Task: estimate the r²SCAN ΔSCF on r²SCAN+rVV10 geometries result for a surface Mo atom (bonded to H and 10 Mo; level with the adsorbate-free surface's top heavy atom; one of 2 alike) beside the adsorbed product of the step Et* → CH2=CH2* + H* (earlier: Et is adsorbed alone) on bare Mo(110) (coverage 0.89 per nm²) (remark: the product may have lower forms).
Answer: Mo 3d5/2 binding energy (referenced to the Fermi level, calibrated to one measured line) 227.73 eV, ΔBE(Mo 3d5/2) vs. the substrate peak -0.17 eV, initial-state contribution to the substrate-referenced molybdenum 3d5/2 binding-energy shift -0.07 eV and final-state contribution to the Mo 3d5/2 core-level shift relative to the substrate peak -0.10 eV